Crystal  Symmetry  Case  Functional  Result  measured
Cd4SeS3  #121  temperature: 300, grain: 50  DFT (r2SCAN)  c-axis lattice thermal conductivity at room temperature from the Boltzmann transport equation with r2SCAN 8.66 W/m·K; r2SCAN lattice thermal conductivity for 50 nm grains normalized to the bulk value at room temperature 30 %  -
Be5Te4S  #82  temperature: 300  r²SCAN+rVV10  c-axis lattice thermal conductivity at room temperature from the Boltzmann transport equation with r2SCAN 30.61 W/m·K; increase in lattice thermal conductivity on isotopic purification at room temperature (dispersion-corrected r2SCAN) 19.7 %  -
SiBCP  #160  temperature: 300  DFT (r2SCAN)  c-axis lattice thermal conductivity at room temperature from the Boltzmann transport equation with r2SCAN 286.10 W/m·K  -
wurtzite boron arsenide  #186  temperature: 300  DFT (r2SCAN)  c-axis lattice thermal conductivity at room temperature from the Boltzmann transport equation with r2SCAN 883.56 W/m·K; increase in κL from natural abundance to isotopically pure at room temperature in r2SCAN 15.4 %  BAs (zincblende, F-43m): thermal conductivity 11.4 W/(cm K), or 1140 W/(m K)
delafossite copper gallium oxide  -  temperature: 300  DFT (r2SCAN)  c-axis lattice thermal conductivity at room temperature from the Boltzmann transport equation with r2SCAN 42.72 W/m·K  -
KBeAlAs2  #119  temperature: 300  r²SCAN+rVV10  c-axis lattice thermal conductivity at room temperature from the Boltzmann transport equation with r2SCAN 1.45 W/m·K  -
gallium nitride (GaN)  -  temperature: 300, grain: 20  DFT (r2SCAN)  c-axis lattice thermal conductivity at room temperature from the Boltzmann transport equation with r2SCAN 232.16 W/m·K  thermal conductivity 200 W/(m K) (along c)
Ba3Al2Bi4  C2/c  temperature: 300  DFT (r2SCAN)  c-axis lattice thermal conductivity at room temperature from the Boltzmann transport equation with r2SCAN 0.53 W/m·K  -
YAgCu4O8  I-4  temperature: 300  DFT (r2SCAN)  c-axis lattice thermal conductivity at room temperature from the Boltzmann transport equation with r2SCAN 8.81 W/m·K  -
Ge2SiO6  P42/mnm  temperature: 300  DFT (r2SCAN)  c-axis lattice thermal conductivity at room temperature from the Boltzmann transport equation with r2SCAN 42.39 W/m·K  -
K2Ba4Sn7Sb2O24  #2  temperature: 300  DFT (r2SCAN)  c-axis lattice thermal conductivity at room temperature from the Boltzmann transport equation with r2SCAN 5.23 W/m·K  -
Mg3BeTe4  #215  temperature: 300  r²SCAN+rVV10  c-axis lattice thermal conductivity at room temperature from the Boltzmann transport equation with r2SCAN 13.45 W/m·K  -